According to WC, Fe3N8 [R-3m] (spins 120° order) has a magnetic moment per atom of 0.00 μB/atom.
At the HSE06 hybrid DFT level, triclinic Ga2CdZnCu2S6 [P1, No. 1] ((001) plane strained biaxially by -2.4%) shows a m_e* of 0.20 m_e.
At the GGA-PBEsol level, cubic Pd4AuSc [F-43m, No. 216] (in the unit cell of ErAuPd4) shows a mean nearest-neighbour distance of 2.764 angstrom and an average distance from the Sc site to its 16 nearest neighbors of 3.103 angstrom.
At the r2SCAN meta-GGA level, tetragonal Ni6FeHf [P4/mmm, No. 123] shows a magnetic moment per atom of 0.65 μB/atom.
At the PET-OMat-S (machine-learned potential) level, tetragonal Mo3Nb5 [P4/mmm, No. 123] shows a bulk modulus of 198 GPa.
According to HSE06 hybrid DFT, orthorhombic Fe3SiO [Cmcm, No. 63] has a volume per atom of 11.8 Å³/atom.
According to optB86b-vdW, tetragonal Al7Ni [I4/mmm, No. 139] has a volume per atom of 15.2 Å³/atom.
According to r2SCAN meta-GGA, L12 Al3U has an average DOS within approximately ±0.4 eV of the Fermi level of 0.592 states/eV per atom, a G_H of 73.54 GPa, a Young's modulus (Voigt–Reuss–Hill average) of 173.6 GPa, a max. atomic spin moment m_s of 2.300 μ_B, a Hill-averaged Poisson ratio of 0.180 and an aggregate compressional wave velocity V_P of 5.283 km/s.
According to AM05, tetragonal Cu8Ge [I4/mmm, No. 139] (remark: doubtful: it includes the strain energy of another functional's geometry) has an E_form of -0.02 eV/atom.
According to M11, orthorhombic C7H9N [Fdd2, No. 43] has a calculated min. direct gap of 10.22 eV.
According to r2SCAN meta-GGA, monoclinic SnPb2HgS4 [C2/m, No. 12] has a lowest Γ-point phonon frequency excluding acoustic modes (imaginary reported as negative) of -63.44 cm-1.
At the GGA-PBEsol level, hexagonal Laves phase Co3Mn2Ge [P6_3/mmc, No. 194] ((11-20) plane strained biaxially by -0.5%) shows an average DOS within approximately ±0.4 eV of the Fermi level of 1.173 states/eV per atom, a spin polarization ratio near the Fermi energy of -33.37 %, a max. atomic spin moment m_s of 3.308 μ_B, a strain-induced change in total energy of 0.272 meV atom⁻¹ and a ⟨σ_∥⟩ (tension positive) of -1.238 GPa.